rhombohedral SnCd₂GeO₆ in R3 by hybrid DFT (HSE06) => net moment 0.00 μB per atom
triclinic Ni₆BaKCs₄O₁₂ in P-1 by r2SCANh => net moment 0.00 μB per atom
cubic Co₄TiSc₃ in Im-3m by DFT (r2SCAN) => net moment 0.18 μB per atom
KNaMg2H2F4 in P4/mmm by r2SCAN+rVV10 => net moment 0.00 μB per atom
In3Br4 in Pm-3m by r2SCAN+rVV10 => net moment 0.00 μB per atom
monoclinic WBaNF₅ in Cm by hybrid DFT (HSE06) => net moment 0.00 μB per atom
monoclinic AlCsSeS in Cc by DFT (r2SCAN) => net moment 0.00 μB per atom
LiBO2 in Pnma by DFT (r2SCAN) => net moment 0.00 μB per atom
orthorhombic Zn₂Hg₂BaS₅ in P222₁ by r2SCAN+rVV10 => net moment 0.00 μB per atom
tetragonal AlTlGeSiO₆ in I4₁/a by DFT (r2SCAN) => net moment 0.00 μB per atom
orthorhombic Bi₁₂LaSr₁₅Br₄ in C222₁ by r2SCAN+rVV10 (remark: the magnetic order is undecided) => net moment 0.03 μB per atom
monoclinic VNbTiO₆ in Cm by DFT (r2SCAN) (remark: the magnetic order is undecided) => net moment 0.22 μB per atom
Pt3Al4Si4 in Ibam by DFT (r2SCAN) => net moment 0.00 μB per atom
cubic Mn₃NTe in Pm-3m by DFT (r2SCAN) => net moment 0.00 μB per atom
Mg5InAs in P4/mmm by r2SCAN+rVV10 => net moment 0.00 μB per atom
tetragonal ThBe₂GeN₄ in I-42m by DFT (r2SCAN) => net moment 0.00 μB per atom
monoclinic SmLi₃I₆ in C2/m by r2SCAN+rVV10 (remark: 4f moments left out) => net moment 0.00 μB per atom
monoclinic Cr₃Fe₂Ag₄Li₃O₁₆ in Cm by r2SCAN+U (remark: the magnetic order is undecided) => net moment 0.04 μB per atom
tetragonal InAu₂Tm₂ in P4₂/mnm by DFT-PBEsol (remark: 4f moments left out) => net moment 0.00 μB per atom
PbFCl-type LaSF by DFT (r2SCAN) => net moment 0.00 μB per atom
tetragonal IrWGe₃ in P-4c2 by r2SCAN+rVV10 (remark: the magnetic order is undecided) => net moment 0.12 μB per atom
tetragonal AlGaSb₂ in P-4m2 by r2SCAN+rVV10 => net moment 0.00 μB per atom
trigonal SnCd₃Na₂O₆ in P3₁12 by DFT (r2SCAN) => net moment 0.00 μB per atom
cubic K₃SbTe₃ in P2₁3 by r2SCAN+rVV10 => net moment 0.00 μB per atom